orthorhombic Ba2SnO4 (Pbam) by PET-OMat-S (machine-learned potential) => G_Hill 36.42 GPa, E_Hill 96.08 GPa, ν (Hill average) 0.319, polycrystalline longitudinal elastic wave velocity vl 4.714 km s⁻¹, polycrystalline transverse sound velocity 2.430 km s⁻¹, θD from elastic constants 311.5 K
rhombohedral Ga7As6Sb (R3m) by PBEsol => G_Hill 39.13 GPa, E_Hill 97.87 GPa, C11 122.8 GPa, C12 40.54 GPa, C13 32.19 GPa, C33 133.1 GPa
Pt8NiAg (P2/m) by EAM (force field) => G_Hill 65.64 GPa, E_Hill 181.3 GPa, maximum zone-centre phonon frequency ω_max of the modelled cell 218.4 cm^-1, alloy formation enthalpy from the R-3m parent compounds Pt4Ni and Pt4Ag 19.95 meV/atom, ν (Hill average) 0.381, polycrystalline longitudinal elastic wave velocity vl 4.189 km s⁻¹
orthorhombic Ta2WMoN4 (Amm2) by PET-OMat-S (machine-learned potential) => G_Hill 184.1 GPa, E_Hill 470.0 GPa, ν (Hill average) 0.276, polycrystalline longitudinal elastic wave velocity vl 6.607 km s⁻¹, polycrystalline transverse sound velocity 3.674 km s⁻¹, θD from elastic constants 554.3 K